First-principles data

Task: estimate the LDA result for In4NAs2Bi (space group I-4, #82) (remark: without LO-TO splitting).
Answer: highest-frequency Γ mode without LO–TO splitting 463 1/cm

Q: What does PET-MAD-S 1.6 (machine-learned potential) give for Zn2SbBr (space group I-42d)?
A: The Voigt–Reuss–Hill shear modulus is 14.74 GPa, the Young's modulus (Voigt–Reuss–Hill average) is 38.24 GPa, the elastic stiffness c11 is 41.88 GPa, the elastic stiffness c12 is 27.47 GPa, the elastic stiffness c13 is 22.96 GPa and the elastic stiffness c33 is 52.52 GPa.